First-principles data

Crystal	Space group	System	Functional	Remark	Result	expt.
PtTiO4	I41md, no. 109	P_{O} defect (next to 2 Pt and 1 Ti), 1 in 24	MS0	-	M_tot per cell 0.998 μ_B; maximum spin magnetic moment on a single atom 0.345 μ_B	-
ZnPd4YMg2	R-3m, no. 166	neutral Y_{Mg} defect, 32-atom cell, from the pure elements	AM05	doubtful: it includes the strain energy of another functional's geometry	E_f -0.41 eV	-
Sr2Ca2Zn3	R-3m	-	PET-OMat-S (machine-learned potential)	-	stiffness matrix element C44 13.87 GPa; ν_VRH 0.281; polycrystalline longitudinal sound velocity 3.191 km s⁻¹; v_t (polycrystal) 1.760 km s⁻¹; Debye temperature derived from elastic moduli 184.6 K	-
Ga5AlN5P	Cm	neutral N vacancy (site 3 of 5), 36-atom cell	r²SCAN	-	average outward displacement of the defect's nearest neighbors -0.044 Å; maximum host-atom displacement 0.328 Å	-
ordered Zr0.5Ti0.5Se2	P2/m, no. 10	-	MS-B86bl	-	density of states N(E) averaged over approximately E_F ± 0.4 eV 0.184 states/eV per atom	-
Nb3SiN	Cmcm, no. 63	-	MACE-MPA-0 (machine-learned potential)	-	Voigt–Reuss–Hill shear modulus 97.94 GPa; Young's modulus (Voigt–Reuss–Hill average) 258.1 GPa; ν_VRH 0.317; polycrystalline longitudinal sound velocity 6.945 km s⁻¹; v_t (polycrystal) 3.593 km s⁻¹; Debye temperature derived from elastic moduli 496.3 K	-
Ti4N	Cmmm	O substituting for N, 1 in 6	SOGGA	-	density of states N(E) averaged over approximately E_F ± 0.4 eV 0.872 states/eV per atom	-
Bi2Te2Se	P21/m, no. 11	(010) slab, 8.7 Å film	HSE06	doubtful: the cells may differ in a second way, such as a distortion that only some of them made, so their differences needn't come from the stated change	calculated minimum direct band gap 1.198 eV	Bi2Te2Se (R-3m): band gap = 0.3 eV (n-type)
Zn2AgCu3Si2Te8	C2, no. 5	-	SevenNet-l3i5 (machine-learned potential)	-	Voigt–Reuss–Hill shear modulus 18.75 GPa; Young's modulus (Voigt–Reuss–Hill average) 49.41 GPa; maximum phonon frequency at Γ (simulation cell) 324.1 1/cm; energy of mixing ΔE_mix (reference states: Cu2ZnSiTe4 and Ag2ZnSiTe4, both in space group I-42m) 4.798 meV atom⁻¹; ν_VRH 0.317; polycrystalline longitudinal sound velocity 3.542 km s⁻¹	-
Hf2ZrIrAu2Al3	Amm2	Nb substituting for Zr, 1 in 4	PET-OMat-S (machine-learned potential)	-	ΔE_sub 1.15 eV	-
SnHgCa2	Fm-3m, no. 225	(110) slab, 13.3 Å film	rev-vdW-DF2	doubtful	WF 3.49 eV	-
pyrite-type SnO2	Pa-3, no. 205	Co_{Sn} defect, 1 in 8	TM	-	M_tot per cell 1 μ_B; maximum spin magnetic moment on a single atom 0.650 μ_B	-
LaSF	P63/mmc, no. 194	neutral Vac_{F} defect, 24-atom cell	r²SCAN	-	M_tot per cell 0.926 μ_B; maximum spin magnetic moment on a single atom 0.044 μ_B	-
Y2OBr2	C2/m, no. 12	isolated sheet, 1 layer	HISS+SOC	doubtful: this k-mesh is coarse for a metal	valence band maximum below the vacuum level 4.53 eV	-
Hg5CdS6	P1, no. 1	neutral Hg_{S} defect (next to 2 Hg), 24-atom cell, from the pure elements	MS0	doubtful: it includes the strain energy of another functional's geometry	E_f 1.65 eV	-
ordered In0.5Ga0.5AlS3	C2/c, no. 15	neutral Vac_{S} defect (next to 1 Al, 1 Ga and 1 In), 40-atom cell, from the pure elements	LDA	doubtful: it includes the strain energy of another functional's geometry	E_f 2.14 eV	-
scheelite-type VScO4	-	Al_{V} defect, 1 in 8	PBEsol	-	M_tot per cell 2 μ_B; maximum spin magnetic moment on a single atom 0.256 μ_B	-
CdZn5O6	C222	-	mBEEF	-	calculated largest energy gap near the Fermi level 1.054 eV; calculated occupied-unoccupied gap 1.054 eV	-
SnAg2PdMg4	R-3m, no. 166	-	r²SCAN	-	a 4.687 Å; unit cell dimension c 23.52 Å	-
SrKSb	P63/mmc, no. 194	-	r2SCAN+SOC	-	hole effective mass m_h* harmonically averaged over directions 0.194 mₑ	-
ScZnIn	P31m	Mg substituting for Zn (next to 3 In and 6 Sc), 1 in 9	HSE06	-	ΔE_sub 0.52 eV	-
Ni5CuGe2	Pbam	Al substituting for Ge, 1 in 8	SOGGA11	doubtful: it includes the strain energy of another functional's geometry	ΔE_sub -0.73 eV	-
In2O3	Pbcn, no. 60	(010) slab, 5.5 Å film	r²SCAN	-	valence band maximum below the vacuum level 6.48 eV	In2O3 (Ia-3): ionisation energy = 8.15 eV
VPO5	-	neutral Va_{V} defect in a sheet, 28-atom cell	HSE12s	-	calculated largest energy gap near the Fermi level 1.701 eV; calculated occupied-unoccupied gap 1.701 eV; M_tot per cell 1 μ_B; maximum spin magnetic moment on a single atom 0.420 μ_B	-
Au2LaGe2	I4/mmm, no. 139	Ag_{Au} defect, 1 in 10	r²SCAN	-	ΔE_sub 0.26 eV	-
stibnite (Sb2S3)	-	Ir_{Sb} defect (3-fold site), 1 in 24	rev-vdW-DF2	doubtful: it includes the strain energy of another functional's geometry	ΔE_sub 0.59 eV	-
Bi2MgO6	P42/mnm, no. 136	(001) slab, 4.9 Å film	LAK	-	conduction band minimum below the vacuum level 5.82 eV	-
Pb2CaO2Cl2	C2/m, no. 12	isolated sheet, 2 layers	optB86b-vdW	-	conduction band minimum below the vacuum level 3.42 eV	-
ordered Zr0.5Ti1.5C	P-3m1, no. 164	N_{C} defect (next to 6 Ti), 1 in 12	r2SCAN+D3(BJ)-ATM	-	density of states N(E) averaged over approximately E_F ± 0.4 eV 0.764 states/eV per atom	-
ScOBr	Pmmn	sheet, 2 layers	r2SCAN+D3(BJ)-ATM	doubtful: the cell may not be fully relaxed	calculated VBM–CBM gap 3.75 eV	-
FeLaF6	Fm-3m, no. 225	(001) slab, 12.8 Å film	r²SCAN	-	surface energy per unit area 0.52 J/m2	-
TlBr	P63/mmc, no. 194	Zn_{Tl} defect, 1 in 18	PBEsol	-	M_tot per cell 1 μ_B; maximum spin magnetic moment on a single atom 0.163 μ_B	-